Calculated properties

According to ωB97X-D3(BJ), gaseous allyl⁻ (singlet, anion of: allyl radical) has a partial charge per CH2 group (Hirshfeld) of -0.41 e and a net Hirshfeld charge on the CH fragment of -0.17 e.

At the ωB97X-D3(BJ) level, gaseous 1,3-C4H6 (name: 1,3-butadiene) shows a partial charge per CH2 group (Hirshfeld) of 0.01 e and a partial charge per CH group (Hirshfeld) of -0.01 e.